DFT results

IrNiGe2 (Pmc21), (1 1 0) slab, slab thickness = 9.1 Å by r²SCAN → average nearest-neighbour interatomic distance 2.371 angstrom, vertical distance between the film's topmost and bottommost nuclei 7.743 angstrom, shortest interatomic distance d_min 2.324 angstrom
ErTiGe, (001) film, about 8 Å thick, with La for the outermost Er by GGA-PBEsol → average nearest-neighbour interatomic distance 2.796 angstrom, geometric thickness (center to center of the outermost atoms) 5.659 angstrom, minimum distance d_min from a substitution site to any atom in the rest of the slab 3.016 angstrom
CsSnS3 (P-1), (1 1 0) slab, slab thickness = 14.4 Å by HSE → average nearest-neighbour interatomic distance 2.566 angstrom, vertical distance between the film's topmost and bottommost nuclei 13.65 angstrom, shortest interatomic distance d_min 2.087 angstrom
Mg3YCu3, (0001) slab, ≈9-Å-thick layer with the outermost Mg substituted by Cd, indices in the ordered crystal's lattice basis by GGA-PBEsol → average nearest-neighbour interatomic distance 2.609 angstrom, geometric thickness (center to center of the outermost atoms) 6.835 angstrom, minimum distance d_min from a substitution site to any atom in the rest of the slab 2.741 angstrom
Ba6Mg2In (Fmmm), (1 1 0) slab, slab thickness = 11.2 Å by r²SCAN → average nearest-neighbour interatomic distance 3.587 angstrom, vertical distance between the film's topmost and bottommost nuclei 10.20 angstrom, shortest interatomic distance d_min 3.502 angstrom
SrAgCu, (11-20) film, about 11 Å thick, with Au for the outermost Ag by GGA-PBEsol → average nearest-neighbour interatomic distance 2.752 angstrom, geometric thickness (center to center of the outermost atoms) 8.827 angstrom, minimum distance d_min from a substitution site to any atom in the rest of the slab 2.533 angstrom
HfTa2Mn3, (110) slab, around 9 angstroms thick, outermost manganese swapped out for iron by GGA-PBEsol → average nearest-neighbour interatomic distance 2.523 angstrom, geometric thickness (center to center of the outermost atoms) 6.757 angstrom, minimum distance d_min from a substitution site to any atom in the rest of the slab 2.449 angstrom
NaAg2Cl3 (I4/mmm), (100) surface, 7.8 Å film by HSE → average nearest-neighbour interatomic distance 2.675 angstrom, vertical distance between the film's topmost and bottommost nuclei 6.215 angstrom, shortest interatomic distance d_min 2.607 angstrom